First-principles data

[r2SCAN] Hf2RuAu (space group P4/nmm, No. 129): bulk modulus K = 173 GPa
[r2SCAN] RbCu6O8 (space group Pmmm, No. 47): bulk modulus K = 53 GPa
[r²SCAN+rVV10] TlCrS2 (space group R-3m): bulk modulus K = 69 GPa
[r2SCAN] Na12(CN2)5 (space group C2/m): bulk modulus K = 32 GPa
[r2SCAN] Mg22SnTe24 (space group Pmm2, No. 25): bulk modulus K = 34 GPa
[r2SCAN] Ta2S3 (space group P2_1/m, No. 11): bulk modulus K = 95 GPa
[r2SCAN] Zr2Ti2WC5 (space group C2/m, No. 12): bulk modulus K = 270 GPa
[r²SCAN+rVV10] NbSeS (space group Pnma, No. 62): bulk modulus K = 46 GPa
[r2SCAN] Hf2Mo3C5 (space group P6_3/mmc, No. 194): bulk modulus K = 308 GPa
[r2SCAN] Ru8Al3Ge4Si3 (space group P4mm, No. 99): bulk modulus K = 212 GPa
[r2SCAN] Lu2Mg3O6 (space group Fddd, No. 70): bulk modulus K = 128 GPa
[r2SCAN] ThMn6Pt21 (space group R-3, No. 148): bulk modulus K = 216 GPa